dielectric-dependent PBE0 predicts that the GaN/a-Mg0.8Si0.2O1.2 interface (remark: a learned potential made the glass) has a calculated electronic band gap of the insulating layer of 6.613 eV.
r2SCAN+rVV10 predicts that a NiS(02-21) [R3m]/TiSi2(111) [Fddd] stack has a work of separation (WoS) of 2.14 J m-2, a closest atomic contact across the interface of 2.16 angstrom and a V_CPD of 0.86 eV.